Simulation summary

| Compound | Space group | System | Theory | Result |
|---|---|---|---|---|
| LaAlF₆ | R3̄, rhombohedral | temperature: 300 | Boltzmann equation in PET-MAD, on a structure that the potential relaxed and DFT didn't | relative coherence contribution to the lattice thermal conductivity at 300 K (BTE, machine-learned potential) 12 %; proportion of heat-carrying phonon scattering due to 4-phonon interactions at 300 K (Peierls-Boltzmann equation, machine-learning force field) 11 % |
| M'-YTaO4 | P2/c | temperature: 300 | Boltzmann equation in PET-OMAD, on a structure that the potential relaxed and DFT didn't | relative coherence contribution to the lattice thermal conductivity at 300 K (BTE, machine-learned potential) 6 %; proportion of heat-carrying phonon scattering due to 4-phonon interactions at 300 K (Peierls-Boltzmann equation, machine-learning force field) 4 %; MLIP-BTE mean free path Λ_50 at 50% thermal conductivity accumulation at 300 K 18.9 nm |
| NaCaI₃ | R3̄, rhombohedral | temperature: 300 | Boltzmann equation in PET-MAD, on a structure that the potential relaxed and DFT didn't | relative coherence contribution to the lattice thermal conductivity at 300 K (BTE, machine-learned potential) 16 %; proportion of heat-carrying phonon scattering due to 4-phonon interactions at 300 K (Peierls-Boltzmann equation, machine-learning force field) 18 %; MLIP-BTE mean free path Λ_50 at 50% thermal conductivity accumulation at 300 K 14.0 nm |
| TiSnO₄ | Cmm2, orthorhombic | temperature: 300 | Boltzmann equation in PET-MAD, on a structure that the potential relaxed and DFT didn't | relative coherence contribution to the lattice thermal conductivity at 300 K (BTE, machine-learned potential) 4 %; proportion of heat-carrying phonon scattering due to 4-phonon interactions at 300 K (Peierls-Boltzmann equation, machine-learning force field) 8 %; MLIP-BTE mean free path Λ_50 at 50% thermal conductivity accumulation at 300 K 34.1 nm |
| LaAcO₂Te | P4/nmm, tetragonal | temperature: 300 | Boltzmann equation in PET-MAD, on a structure that the potential relaxed and DFT didn't | relative coherence contribution to the lattice thermal conductivity at 300 K (BTE, machine-learned potential) 1 %; proportion of heat-carrying phonon scattering due to 4-phonon interactions at 300 K (Peierls-Boltzmann equation, machine-learning force field) 9 %; MLIP-BTE mean free path Λ_50 at 50% thermal conductivity accumulation at 300 K 38.8 nm |
| ThRhSb | F-43m | temperature: 300 | Boltzmann equation in PET-OMat, on a structure that the potential relaxed and DFT didn't | relative coherence contribution to the lattice thermal conductivity at 300 K (BTE, machine-learned potential) 3 %; proportion of heat-carrying phonon scattering due to 4-phonon interactions at 300 K (Peierls-Boltzmann equation, machine-learning force field) 11 %; MLIP-BTE mean free path Λ_50 at 50% thermal conductivity accumulation at 300 K 19.7 nm |
| Na2BeSiO4 | I-4 | temperature: 300 | Boltzmann equation in PET-MAD, on a structure that the potential relaxed and DFT didn't | relative coherence contribution to the lattice thermal conductivity at 300 K (BTE, machine-learned potential) 11 %; proportion of heat-carrying phonon scattering due to 4-phonon interactions at 300 K (Peierls-Boltzmann equation, machine-learning force field) 15 %; MLIP-BTE mean free path Λ_50 at 50% thermal conductivity accumulation at 300 K 9.9 nm |
| ReAuP₄ | C2/m, monoclinic | temperature: 300 | Boltzmann equation in PET-MAD, on a structure that the potential relaxed and DFT didn't | relative coherence contribution to the lattice thermal conductivity at 300 K (BTE, machine-learned potential) 1 %; proportion of heat-carrying phonon scattering due to 4-phonon interactions at 300 K (Peierls-Boltzmann equation, machine-learning force field) 11 %; MLIP-BTE mean free path Λ_50 at 50% thermal conductivity accumulation at 300 K 31.0 nm |
| Ga₂MoO₆ | P4₂/mnm, tetragonal | temperature: 300 | Boltzmann equation in PET-MAD, on a structure that the potential relaxed and DFT didn't | relative coherence contribution to the lattice thermal conductivity at 300 K (BTE, machine-learned potential) 18 %; proportion of heat-carrying phonon scattering due to 4-phonon interactions at 300 K (Peierls-Boltzmann equation, machine-learning force field) 8 %; MLIP-BTE mean free path Λ_50 at 50% thermal conductivity accumulation at 300 K 6.2 nm |
| Ca₂CuIn₂As₃ | P6̄m2, hexagonal | temperature: 300 | Boltzmann equation in PET-MAD, on a structure that the potential relaxed and DFT didn't | relative coherence contribution to the lattice thermal conductivity at 300 K (BTE, machine-learned potential) 4 %; proportion of heat-carrying phonon scattering due to 4-phonon interactions at 300 K (Peierls-Boltzmann equation, machine-learning force field) 6 %; MLIP-BTE mean free path Λ_50 at 50% thermal conductivity accumulation at 300 K 19.9 nm |
| Cs2SnSb2 | Ibam | temperature: 300 | Boltzmann equation in PET-MAD, on a structure that the potential relaxed and DFT didn't | relative coherence contribution to the lattice thermal conductivity at 300 K (BTE, machine-learned potential) 9 %; proportion of heat-carrying phonon scattering due to 4-phonon interactions at 300 K (Peierls-Boltzmann equation, machine-learning force field) 14 %; MLIP-BTE mean free path Λ_50 at 50% thermal conductivity accumulation at 300 K 18.7 nm |
| La2O2(SO4) | C2/c | temperature: 300 | Boltzmann equation in PET-MAD, on a structure that the potential relaxed and DFT didn't | relative coherence contribution to the lattice thermal conductivity at 300 K (BTE, machine-learned potential) 13 %; proportion of heat-carrying phonon scattering due to 4-phonon interactions at 300 K (Peierls-Boltzmann equation, machine-learning force field) 14 %; MLIP-BTE mean free path Λ_50 at 50% thermal conductivity accumulation at 300 K 9.3 nm |